First-principles data

GGA-PBEsol gives Zr2N (space group P42/mnm) an electron-phonon resistivity at 300 K of 22.6 μΩ cm. GGA-PBEsol gives HfN<sub>3</sub>TaV (space group #174) an electron-phonon resistivity at 300 K of 43.4 μΩ cm. r²SCAN gives ZnCo3Al2 (space group P4/mmm) an electron-phonon resistivity at 300 K of 4.5 μΩ cm. In experiments on unstrained ZrN (cubic (A1), Fm-3m), the resistivity is 13.6 μΩ cm. r²SCAN predicts that B1 zirconium nitride (-1.5% biaxial strain parallel to (111)) has an electron-phonon resistivity at 300 K of 13.8 μΩ cm. r²SCAN predicts that N<sub>3</sub>NbTaTi (space group #38) has an electron-phonon resistivity at 300 K of 41.7 μΩ cm. r²SCAN gives AlCu<sub>4</sub>Zr (space group #216) an electron-phonon resistivity at 300 K of 35.9 μΩ cm. r²SCAN gives RhV<sub>7</sub> (space group #229) an electron-phonon resistivity at 300 K of 37.9 μΩ cm. r²SCAN predicts that ZrVB4 (space group P6/mmm) has an electron-phonon resistivity at 300 K of 8.8 μΩ cm. GGA-PBEsol predicts that GeScY (space group #129) has an electron-phonon resistivity at 300 K of 81.3 μΩ cm. GGA-PBEsol gives Ag<sub>3</sub>Ni (space group #139) an electron-phonon resistivity at 300 K of 2.9 μΩ cm. r²SCAN gives rammelsbergite (nickel diarsenide) (space group #58) an electron-phonon resistivity at 300 K of 16.2 μΩ cm. GGA-PBEsol gives AlO<sub>4</sub>Sr<sub>2</sub> (space group #139) (remark: doubtful) an electron-phonon resistivity at 300 K of 88.6 μΩ cm.